Compound, Symmetry, Case, Method, Remark, Result
orthorhombic Hf₀.₅Zr₀.₅O₂ sandwiched between two TiN(111) electrodes, -, Ti atom (bonded to 5 N at 2.07 to 2.14 Å; 2.2 Å from the defect's centre; 2.3 Å into the electrode from the electrode's outer plane that the polarization points away from) at an N vacancy (3.5 Å into the electrode from the electrode's outer plane that the polarization points towards) in a stack, LAK ΔSCF on r²SCAN geometries, atoms' shifts narrowly missed their lab check; one small model of the interface; the stack's own moments are left out, core-level Ti 2p binding-energy shift (relative to the same atom without the defect) -0.28 eV
monoclinic HfO2, P21/c, "interstitial Ti, charge +4, atom: Ti with 5 O at 1.83 to 1.97 Å and 2 Hf at 2.62 to 2.83 Å, part of the defect", r²SCAN ΔSCF, "such values missed their lab check, which had only other elements; less sure, as charge may have moved towards the hole", core-level Ti 2p binding-energy shift (relative to Ti on Hf's site at charge 0) 0.34 eV; final-state (screening) part of the Ti 2p shift (relative to Ti on Hf's site at charge 0) 0.19 eV
monoclinic HfO2(010) between TiN(001) electrodes, -, Ti atom (bonded to 6 N at 1.90 to 2.33 Å; bonded to the added N; in the electrode's outer plane) at N on O's site (2.1 Å into the monoclinic HfO2(010) from the electrode's outer plane) in a stack, PBEsol ΔSCF on r²SCAN geometries, "atoms' shifts narrowly missed their lab check; one small model of the interface; the stack has a lower, rebuilt form; includes a wider rearrangement of the stack; atoms move off their sites", core-level Ti 2p binding-energy shift (relative to the same atom without the defect) 0.34 eV; initial-state part of the Ti 2p shift (relative to the same atom without the defect) 0.09 eV; final-state (screening) part of the Ti 2p shift (relative to the same atom without the defect) 0.25 eV
a-HfO₂/a-SiO₂ between TiN(001) electrodes with 1.7 extra O atoms per nm², -, Ti atom (bonded to 6 N at 1.89 to 2.28 Å; bonded to the added N; in the electrode's outer plane against the amorphous HfO2) at N on O's site (2.0 Å into the amorphous HfO2 from the electrode's outer plane) in a stack, r²SCAN ΔSCF, atoms' shifts narrowly missed their lab check; one small model of the interface, core-level Ti 2p binding-energy shift (relative to the same atom without the defect) 0.25 eV
rutile TiO2, P42/mnm, "vacancy of Ti next to interstitial H, charge -3, atom: Ti with 6 O at 1.81 to 2.11 Å, 2.8 Å from the defect", r²SCAN ΔSCF, "such values missed their lab check, which had only other elements", core-level Ti 2p binding-energy shift (relative to the perfect crystal) -0.42 eV; initial-state part of the Ti 2p shift (relative to the perfect crystal) -0.53 eV; final-state (screening) part of the Ti 2p shift (relative to the perfect crystal) 0.11 eV
tetragonal STO, I4/mcm, "Zn(Ti), charge -2, atom: Ti with 6 O at 1.83 to 2.03 Å, 3.9 Å from the defect", PBEsol ΔSCF on r²SCAN geometries, "such values missed their lab check, which had only other elements", core-level Ti 2p binding-energy shift (relative to the perfect crystal) -0.18 eV
monoclinic ZrO2(010) between TiN(001) electrodes with 5.5 more O per nm², -, Ti atom (bonded to 3 O at 1.78 to 2.32 Å and 2 N at 1.94 to 2.05 Å; 1.7 Å from the defect's centre; 0.8 Å outside the electrode's outer plane) at a Ti vacancy (in the electrode's outer plane) in a stack, LAK ΔSCF on r²SCAN geometries, atoms' shifts narrowly missed their lab check; one small model of the interface; includes a wider rearrangement of the stack; atoms move off their sites, core-level Ti 2p binding-energy shift (relative to the same atom without the defect) 0.50 eV
TiN(001)/a-Al₂O₃/TiN(001) MIM structure with 5.2 added oxygen atoms per nm², -, Ti atom (bonded to 2 O at 1.87 to 2.19 Å and 4 N at 2.05 to 2.21 Å; bonded to the added O; in the electrode's outer plane) at O on N's site (in the electrode's outer plane) in a stack, PBEsol ΔSCF on r²SCAN geometries, "atoms' shifts narrowly missed their lab check; one small model of the interface; the stack has a lower, rebuilt form", core-level Ti 2p binding-energy shift (relative to the same atom without the defect) 0.02 eV; initial-state part of the Ti 2p shift (relative to the same atom without the defect) 0.12 eV; final-state (screening) part of the Ti 2p shift (relative to the same atom without the defect) -0.10 eV
monoclinic-phase HfO₂(001) capacitor with Ti₃AlC(001) electrodes, -, "Ti atom (bonded to 1 C at 2.13 Å, 1 O at 2.41 Å and 4 Al at 2.76 to 3.10 Å; bonded to the added O; in the electrode's outer plane) at interstitial O (2.1 Å into the monoclinic HfO2(001) from the electrode's outer plane) in a stack", PBEsol ΔSCF on r²SCAN geometries, atoms' shifts narrowly missed their lab check; one small model of the interface; includes a wider rearrangement of the stack; the stack's own moments are left out, core-level Ti 2p binding-energy shift (relative to the same atom without the defect) 0.02 eV; initial-state part of the Ti 2p shift (relative to the same atom without the defect) 0.05 eV; final-state (screening) part of the Ti 2p shift (relative to the same atom without the defect) -0.03 eV